Formula & Space group & System & Functional & Result & expt. \\
\hline
AlNi$_2$Ti & Fm-3m, No. 225 & - & PBEsol & ΔE$_f$ -0.64 eV per atom & - \\
VSiC$_2$ & P3m1, No. 156 & - & PBEsol & calculated density 3.940 g cm⁻³; mean nearest-neighbour distance 1.901 Å; a 3.111 Å; cell length c 15.54 Å; ⟨d⟩ from the V site to its 4 NNs 1.942 Å & - \\
face-centered cubic ruthenium & - & - & PBE & DOS within ~0.2 eV of E$_F$ 1.112 states/eV per atom; average Fermi velocity 6.658 10⁵ m/s; G$_H$ 187.6 GPa; VRH-averaged elastic modulus E 468.1 GPa; C$_{11}$ 473.9 GPa; C$_{12}$ 227.1 GPa & Ru (P63/mmc): Young's modulus 413.7 GPa (polycrystal, 293 K); Ru (hcp, P63/mmc): shear modulus 173 GPa \\
Ti3WSi8 & Amm2 & +2% uniaxial strain along [100] & PET-OMAD-S (machine-learned potential) & strain energy 2.873 meV per atom; σ (uniaxial, tension positive) 3.294 GPa & - \\